Relaxed structures from a DFT study of the gas-phase ligand exchange WOF4 + In(CH3)3 → WO(CH3)F3 + In(CH3)2F

They can include metastable forms and fragments. Learned potentials proposed many of the starting structures.

The products' complex (3 C, 4 F, 9 H, 1 In, 1 O and 1 W atoms, singlet), relaxed in ωB97X-D3(BJ):
19
pbc="F F F"
W 1.582 -0.709 -0.436
F 0.94 0.087 1.326
F 0.722 -2.249 0.147
F -0.444 -0.095 -0.802
F 1.914 1.055 -0.916
O 3.162 -1.182 -0.136
In -1.178 0.757 1.033
C -2.238 -0.868 1.857
H -1.509 -1.641 2.138
H -2.909 -1.287 1.092
H -2.832 -0.586 2.737
C -0.86 2.82 0.745
H -0.504 3.286 1.676
H -0.086 2.934 -0.028
H -1.776 3.335 0.422
C 1.505 -1.33 -2.451
H 0.52 -1.109 -2.883
H 1.703 -2.412 -2.502
H 2.289 -0.806 -3.019

The products' complex (3 C, 4 F, 9 H, 1 In, 1 O and 1 W atoms, singlet), relaxed in ωB97X-V:
19
pbc="F F F"
W 1.612 -0.721 -0.422
F 0.93 0.07 1.322
F 0.746 -2.265 0.138
F -0.421 -0.099 -0.787
F 1.951 1.042 -0.894
O 3.189 -1.199 -0.108
In -1.209 0.762 1.029
C -2.255 -0.863 1.873
H -1.693 -1.781 1.644
H -3.266 -0.947 1.444
H -2.347 -0.759 2.965
C -0.896 2.823 0.71
H -0.784 3.364 1.662
H 0.028 2.935 0.121
H -1.733 3.269 0.151
C 1.539 -1.325 -2.446
H 0.552 -1.099 -2.877
H 1.733 -2.409 -2.511
H 2.323 -0.798 -3.014

An intermediate (3 C, 4 F, 9 H, 1 In, 1 O and 1 W atoms, singlet), relaxed in ωB97X-D3(BJ):
19
pbc="F F F"
W -0.004 -0.715 2.146
F 1.549 -0.364 3.083
F -1.38 -0.853 0.796
F 0.762 -2.195 1.326
F -0.609 1.025 2.391
O -0.873 -1.483 3.347
In -0.325 0.191 -0.989
C 1.458 0.494 0.378
H 1.529 1.297 1.127
H 2.203 -0.286 0.597
H 1.877 0.977 -0.529
C -1.476 1.979 -1.045
H -0.902 2.793 -1.515
H -1.718 2.28 -0.015
H -2.411 1.847 -1.608
C 0.024 -1.513 -2.213
H 0.927 -1.366 -2.826
H 0.189 -2.388 -1.566
H -0.821 -1.721 -2.886

An intermediate (3 C, 4 F, 9 H, 1 In, 1 O and 1 W atoms, singlet), relaxed in ωB97X-D3(BJ):
19
pbc="F F F"
W -0.176 -0.801 2.109
F 1.674 -0.763 1.94
F -1.967 -0.455 1.755
F -0.171 -1.748 0.424
F -0.135 0.486 3.434
O -0.34 -2.162 3.063
In 0.057 0.026 -1.056
C 0.078 1.395 0.751
H 0.965 1.569 1.378
H 0.181 2.174 -0.031
H -0.826 1.717 1.288
C 2.057 -0.328 -1.687
H 2.631 -0.734 -0.841
H 2.533 0.614 -2.002
H 2.105 -1.037 -2.525
C -1.898 0.009 -1.894
H -2.621 -0.258 -1.109
H -2.161 1.008 -2.277
H -1.985 -0.711 -2.72
